Computed values

PbSiGe2 (space group P3m1) | PBE | DOS within ~0.2 eV of E$_F$: 0.151 states/eV per atom
orthorhombic La$_2$GaAl$_2$As (space group Imm2) | PBEsol | DOS within ~0.2 eV of E$_F$: 0.240 states/eV per atom
CaF2-type cobalt disilicide, (111) surface plane, d$_{slab}$ = 18.6 Å | PBE | DOS within ~0.2 eV of E$_F$: 0.484 states/eV per atom
orthorhombic Ru$_2$Pt (space group Immm), (010) surface plane, d$_{slab}$ = 9.6 Å | PBE | DOS within ~0.2 eV of E$_F$: 1.256 states/eV per atom
rhombohedral MgRuN$_2$ (space group R3m), (11$\bar{2}$0) surface plane, d$_{slab}$ = 4.9 Å | r²SCAN+rVV10 | DOS within ~0.2 eV of E$_F$: 0.783 states/eV per atom
trigonal InAl$_2$N$_2$As (space group P3m1) | LDA | DOS within ~0.2 eV of E$_F$: 0.139 states/eV per atom
trigonal strontium disilicide (space group P$\bar{3}$m1), (11$\bar{2}$0) surface plane, d$_{slab}$ = 9.9 Å | PBE (remark: doubtful) | DOS within ~0.2 eV of E$_F$: 0.253 states/eV per atom
rock-salt titanium(III) nitride (space group Fm$\bar{3}$m) | BLYP | DOS within ~0.2 eV of E$_F$: 0.439 states/eV per atom | average electron speed at the Fermi level: 6.780 10⁵ m/s
hexagonal Nb$_3$VN$_4$ (space group P$\bar{6}$m2), (11$\bar{2}$0) surface plane, d$_{slab}$ = 7.3 Å | PBEsol | DOS within ~0.2 eV of E$_F$: 0.576 states/eV per atom
alpha′-Ag$_3$In (space group Pm$\bar{3}$m) | BLYP (remark: doubtful) | DOS within ~0.2 eV of E$_F$: 0.317 states/eV per atom
SrSnP, (001) slab, ~9 Å thick, indexed on the ordered crystal's axes, outermost Sn replaced by Pb | PBEsol | DOS within ~0.2 eV of E$_F$: 0.568 states/eV per atom
MoFePt2 (space group P4/mmm), (110) surface, 3.8 Å film | PBE | DOS within ~0.2 eV of E$_F$: 0.847 states/eV per atom | max. atomic spin moment m$_s$: 3.094 μB
rock-salt zirconium(III) nitride (space group Fm$\bar{3}$m), (110) surface plane, d$_{slab}$ = 11.4 Å | PBEsol | DOS within ~0.2 eV of E$_F$: 0.388 states/eV per atom
cubic NiPdSi (space group F$\bar{4}$3m), (110) surface plane, d$_{slab}$ = 7.8 Å | PBEsol | DOS within ~0.2 eV of E$_F$: 0.619 states/eV per atom
tetragonal ditantalum silicide (space group I4/mcm), (101) surface plane, d$_{slab}$ = 3.9 Å | r2SCAN | DOS within ~0.2 eV of E$_F$: 0.764 states/eV per atom
orthorhombic CoPd$_2$Ni (space group Pmmm), (110) surface plane, d$_{slab}$ = 6.4 Å | LDA | DOS within ~0.2 eV of E$_F$: 1.422 states/eV per atom | spin polarisation near the Fermi level: -69.02 %
fcc copper, (111) surface plane, d$_{slab}$ = 12.6 Å | PBE | DOS within ~0.2 eV of E$_F$: 0.322 states/eV per atom
α-NiS (space group P63/mmc), (10-10) surface, 12.0 Å film | LDA | DOS within ~0.2 eV of E$_F$: 0.663 states/eV per atom
orthorhombic Fe$_2$CoNi (space group Pmma), (100) surface plane, d$_{slab}$ = 7.0 Å | WC | DOS within ~0.2 eV of E$_F$: 1.180 states/eV per atom | spin polarisation near the Fermi level: -55.67 % | max. atomic spin moment m$_s$: 2.860 μB
TiTaRu2 (space group P4/mmm), (110) surface, 8.7 Å film | PBEsol | DOS within ~0.2 eV of E$_F$: 0.734 states/eV per atom
orthorhombic barium monosilicide (space group Cmcm) | r²SCAN+SOC | DOS within ~0.2 eV of E$_F$: 0.249 states/eV per atom
orthorhombic Ta$_2$NbGe$_6$ (space group C222), (001) surface plane, d$_{slab}$ = 6.8 Å | PBE | DOS within ~0.2 eV of E$_F$: 0.952 states/eV per atom
rock-salt lanthanum monotelluride | PBE | DOS within ~0.2 eV of E$_F$: 0.726 states/eV per atom | average electron speed at the Fermi level: 6.164 10⁵ m/s
orthorhombic TaNbWC$_3$ (space group Imm2), (010) surface plane, d$_{slab}$ = 4.4 Å | PBE | DOS within ~0.2 eV of E$_F$: 0.494 states/eV per atom
LuNi2B2C (space group I4/mmm), (100) surface, 5.2 Å film | r2SCAN | DOS within ~0.2 eV of E$_F$: 0.541 states/eV per atom
rhombohedral GeBi$_2$Se$_2$Te$_2$ (space group R$\bar{3}$m) | optB88-vdW (remark: doubtful) | DOS within ~0.2 eV of E$_F$: 0.118 states/eV per atom
monoclinic HfCoNiSi$_2$ (space group C2/m) | r²SCAN+rVV10 | DOS within ~0.2 eV of E$_F$: 0.619 states/eV per atom
tetragonal Ti$_2$CN (space group P4/mmm), (110) surface plane, d$_{slab}$ = 8.6 Å | PBEsol | DOS within ~0.2 eV of E$_F$: 0.270 states/eV per atom
tetragonal LaRu$_2$P$_2$ (space group I4/mmm), (100) surface plane, d$_{slab}$ = 8.1 Å | PBE | DOS within ~0.2 eV of E$_F$: 0.683 states/eV per atom
rutile vanadium(IV) oxide | PBEsol | DOS within ~0.2 eV of E$_F$: 0.498 states/eV per atom | spin polarisation near the Fermi level: 86.79 % | max. atomic spin moment m$_s$: 1.001 μB
TiRuO4, (010) film, about 13 Å thick ({110} on the underlying tetragonal axes), with Se for the outermost O | r2SCAN | DOS within ~0.2 eV of E$_F$: 0.383 states/eV per atom | spin polarisation near the Fermi level: -89.67 % | max. atomic spin moment m$_s$: 1.090 μB
Fe (space group Fm-3m), (001) surface, 18.7 Å film | PBE (remark: doubtful) | DOS within ~0.2 eV of E$_F$: 1.840 states/eV per atom